DFT results

Rb3TaTeSePo2 (Cm) by rev-vdW-DF2 -> electron effective mass m* 0.92 m0
Cd2GeSe4 (I-42m) by DFT (r2SCAN) -> electron effective mass m* 0.19 m0
BaSrCa2P2O (I4mm) by DFT (PBEsol) -> electron effective mass m* 0.21 m0
ZrSn2S3Se3 (P3m1) by DFT (LDA) -> electron effective mass m* 0.52 m0
Mg2CdHgZn2Te6 (P2) by DFT (LDA) (remark: doubtful: the cell isn't fully relaxed) -> electron effective mass m* 0.06 m0
Cs2KRbS2 (P-4m2) by PBEsol+D3(BJ) -> electron effective mass m* 0.34 m0
LaMoN3 (Cmcm) by DFT (r2SCAN) -> electron effective mass m* 1.16 m0
Au2Al2STeSe2 (C2) by vdW-DF-cx -> electron effective mass m* 0.21 m0